Within detailed balance with unit sticking on r2SCAN+rVV10//rev-vdW-DF2, Ni(CH2CHCH2)2/NiSi(010) (Ni/Si-terminated, axis convention b < a < c) (remark: the same calculation in rev-vdW-DF2 missed its lab check on binding energies; some starts fell apart, so it may be short-lived) is found to have a log10 k_des(200 °C) in s⁻¹ of -23.1, a log10 k_des(300 °C) in s⁻¹ of -15.8 and a log10 k_des(400 °C) in s⁻¹ of -10.6.
Within DFT (r2SCAN), Pd migration by the vacancy mechanism in IrO2 (P42/mnm) (on Ir's site, paired with a vacancy of Ir) (remark: not checked against measurements; a structure wasn't relaxed in its final electronic state) is found to have a vacancy–solute binding energy, positive for attraction of 0.06 eV.
Within ωB97M-V/SMD//B3LYP-D4, the second transition state in the aqueous cleavage of the Si-N bond of Si(NHSiH3)(OH)2-NHSiH3 (a cluster model of silicon nitride) by HO2⁻ (keeping its O-O bond) (3 further explicit waters, etchant at 1 mol/L, associative path; at this point: H transfer) is found to have a Wiberg bond index of the Si–N bond to the leaving group of 0.54, a partial charge on the central Si from IAO population analysis of 1.78 e and an IAO charge q(N) of the leaving atom of -1.04 e.
Within ωB97M-V/SMD//B3LYP-D4 with no outer waters, the aqueous [Pt(C2H8N2)(OH)(H2O)]⁺ ion (square planar, singlet, ligand bound by 2 amine N; ligand, in any protonation state: ethylenediamine) is found to have a HOMO level of -9.067 eV, an E(LUMO) (may correspond to a diffuse state) of 0.680 eV, a ΔG_solv (implicit solvent) of -316.9 kJ/mol and a μ about the COM of 9.81 D.